Computed values

| Crystal | Symmetry | System | Functional | Remark | Result |
|---|---|---|---|---|---|
| amorphous 1:2:1 indium-gallium-zinc oxide | - | Ga atom (bonded to 5 O; 3.97 Å from the defect) at an O vacancy holding two H (charge 0; as two H on metals; the missing O was bonded to 2 Ga and 1 Zn; nearest metals Zn at 1.7 Å, Ga at 1.9 Å, Ga at 2.1 Å, Ga at 3.1 Å and Zn at 3.3 Å) | r²SCAN | such values missed their lab check; a learned potential made the glass; the sign means little, as η is near 1 | quadrupole coupling C_Q of ⁷¹Ga -15.6 MHz; field-gradient asymmetry η 0.97 |
| ZrC | Fm$\bar{3}$m | vacancy-mediated Rh diffusion, substitutional on the C site, paired with a C vacancy, chemical potentials limited by the elemental phases or spontaneous vacancy formation, competing compounds neglected | RPBE on r2SCAN geometries | the same calculation in r2SCAN missed its lab check; diffusion in real samples may be far faster | activation energy of diffusion with equilibrium vacancies (Zr-rich) 2.13 eV; activation energy of diffusion with equilibrium vacancies (C-rich) 3.00 eV |
| amorphous HfO2 with 6.7 OH per nm², then modified (OH replaced by Br: 1.7 per nm²) | - | recoil ejection of HfBr from the surface, kick along the outward normal to the group HfBr as a whole, which has 5 Hf-O bonds to the surface and whose Hf lies 2.58 Å below the highest atom, 1.19 nm² cell at 0 K, one trajectory after a recoil of 16.45 eV | r2SCAN molecular dynamics | may be off, as the trajectory didn't conserve energy well; a learned potential made the glass | gain in potential energy (at 14.8 fs) 1.45 eV; gain in potential energy (at 31.3 fs) 4.03 eV; gain in potential energy (at 50.8 fs) 6.78 eV; gain in potential energy (at 73.3 fs) 8.28 eV; gain in potential energy (at 101.78 fs) 10.31 eV; gain in potential energy (at 133.28 fs) 11.54 eV |
| α-AlF$_3$(01$\bar{1}$2), six-coordinated site | - | reaction Al(CF3COO)* + 2 F* → Al vacancy + AlF2(CF3COO)(g) at a top Al atom (originally bonded to 6 F), cell area 1.92 nm² | ωB97M-V//r2SCAN+rVV10 | not checked against measurements | desorption energy of the etch product 6.39 eV |
| isolated In adatom at the A-type step (square microfacet) of Al(111) | - | - | r2SCAN+rVV10 | this method missed its lab check on metal adatoms | adsorption energy at the step's foot, from the free atom (negative if bound) -2.975 eV |
| the gas-phase protolysis AlHCl2 + H2 → AlH2Cl + HCl | - | - | ωB97X-D3(BJ) | - | Al-H distance (new bond in the first product) 1.57 Å; Al-H Mayer bond order (new bond in the first product) 0.95; Hirshfeld charge on the Al in the first product 0.52 e; H-Cl distance (new bond in the second product) 1.28 Å; H-Cl Mayer bond order (new bond in the second product) 0.99 |
| HfAl$_2$O$_5$ with an amorphous structure | - | reaction Hf-O + NH3 → Hf-NH2 + H-O of one molecule with one Hf-O bond, one representative scissile bond (2.12 Å), attacked Hf centre bound to 6 O, leaving-group O bound to 2 Al and 1 Hf at 117° and 132° to the scissile bond | rev-vdW-DF2 on r2SCAN+rVV10 geometries | not checked against measurements; a learned potential made the glass; other bonds change too; the search is unsure in glasses with a metal | energy of the molecule beside the bond before it reacts (relative to the free gas and the empty glass) 0.55 eV |
| wurtzite ZnS with Mg on 41.7% of the cation sites | - | stress-free, one quasi-random Zn28Mg20S48 cell | LDA | not checked against measurements | longitudinal sound speed along c at open circuit 6.15 km/s |
| InGaZnO$_4$ | P2/m | Si$_\text{Ga}$-F$_\text{i}$, ordered cation arrangement, net magnetization 2 μB (q = +2), 1 μB (q = +1) | HSE06 + one-dimensional multiphonon theory | the same atoms are lower as another defect; the pair isn't bound at some charges; from an extrapolated curve; other routes probably dominate; such values missed their lab check badly, and real capture can be far faster | direct multiphonon capture cross-section at 300 K (electron capture at charge +2) 2.1e-20 cm²; direct multiphonon capture cross-section at 150 K (electron capture at charge +2) 6.9e-22 cm²; direct multiphonon capture cross-section at 450 K (electron capture at charge +2) 2.6e-19 cm²; direct multiphonon capture coefficient at 300 K (electron capture at charge +2) 4.9e-13 cm³/s; activation energy of the capture cross-section near 300 K (electron capture at charge +2) 0.16 eV |
| HfZrO$_4$ | Pc | La$_\text{Hf}$-Y$_\text{Hf}$, atomically ordered alloy, global-minimum geometry for each charge state q | HSE | not checked against measurements | relaxation volume (charge 0) 20.1 Å³; slope of the formation energy with tensile biaxial strain in the (001) plane (charge 0) -332 meV/%; slope of the formation energy with tensile strain under uniaxial stress along [100] (charge 0) -127 meV/% |
| CuAu-I ordered InGaAs2 | P-4m2 | Be on Ga's site next to interstitial H, In and Ga in alternate (001) planes (the real alloy is mostly random), charge 0, atom: As with 1 Be at 2.22 Å, 1 Ga at 2.46 Å and 2 In at 2.62 Å, 2.2 Å from the defect | r2SCAN ΔSCF | such values missed their lab check; one k-point can split like atoms by about 0.3 eV | core-level As 3d binding-energy shift (relative to the perfect crystal) -0.13 eV; initial-state part of the As 3d shift (relative to the perfect crystal) -0.21 eV; final-state (screening) part of the As 3d shift (relative to the perfect crystal) 0.08 eV |
| adsorbate-free Cu (111) facet | - | C atom (bonded to H and 2 C, and to Cu of the surface; one of 2 alike) of intact adsorbed tricarbonyl(1,3-cyclohexadiene)ruthenium, at a coverage of 1.14/nm² | r2SCAN on r2SCAN+rVV10 geometries | partly dissociated, with a bond stretched by over 18%; at best metastable, as a reacted form is lower | Bader charge of C (ground state) -0.11 e; Bader charge of C (with the core hole, counting its charge) -1.25 e; adsorbate's gain of Bader electrons with the core hole (which overstates the charge transfer) 0.79; range of the initial-state C 1s shifts over the like atoms (highest less lowest) 0.05 eV |
| gaseous Ti(OMe)4(SMe2) | - | name: (dimethyl sulfide)tetramethoxotitanium | binary-encounter-Bethe (BEB) theory on Hartree-Fock orbitals with an ωB97M-V threshold | not checked against measurements | total electron-impact ionization cross section at 70 eV 29.3 Å²; total electron-impact ionization cross section at 100 eV 29.1 Å²; total electron-impact ionization cross section at 200 eV 23.8 Å²; total electron-impact ionization cross section at 500 eV 14.3 Å²; total electron-impact ionization cross section at 1000 eV 8.76 Å² |
| WSi$_2$ | I4/mmm | interstitial H diffusion, tunnelling ignored, direction of most rapid transport, along the (001) planes | r2SCAN + harmonic transition-state theory | not checked against measurements | log10 of the diffusivity in m²/s (100 °C) -10.6; log10 of the diffusivity in m²/s (400 °C) -8.6; log10 of the diffusivity in m²/s (800 °C) -7.6; activation energy of diffusion (Arrhenius slope at 400 °C) 0.34 eV; log10 of the diffusion prefactor D0 in m²/s (400 °C) -6.0 |
| amorphous In-Zn-O with In:Zn = 1:5 | - | Zn atom (bonded to 4 O; 2.85 Å from the defect) at an O vacancy (charge 0; the missing O was bonded to 2 In and 2 Zn; nearest metals Zn at 1.7 Å, In at 1.9 Å, In at 2.3 Å, Zn at 2.3 Å and Zn at 2.9 Å) | r²SCAN | not checked against measurements; a learned potential made the glass; it may ionize in a larger cell; with the core hole its sign may differ | initial-state Zn 1s binding-energy shift (relative to its element's mean in the defect-free film) 0.13 eV; initial-state Zn 1s binding-energy shift (relative to the same atom without the defect) 0.20 eV |
| O–O-preserving pathway for Sn–N cleavage by H$_2$O$_2$(aq) in a SnF$_3$-NHSn(OH)$_3$ cluster representing the oxidized surface of tin nitride | - | pathway with the entering group first bound to the metal, at 1 M etchant with 3 more explicit waters | LC-ωPBE-D3(BJ)/SMD//B3LYP-D4 | this method missed its lab check; includes the metal's uptake of water; the metal may hold too few waters; forms with a further bridge, which can be much lower, were left out | Gibbs energy of the product complex relative to the separated reactants (25 °C) -172.5 kJ/mol |